Simulation summary

formula	symmetry	theory	magnetic moment [μB per atom]
Na2SbBr5	No. 5	r2SCAN+rVV10	0.00